Simulation summary

PBEsol gives Sc3InN4 in C2/m (C2/m order with 42% unlike pairs) an energy relative to the C2/m ordering with 46% unlike pairs of 6.535 meV/atom.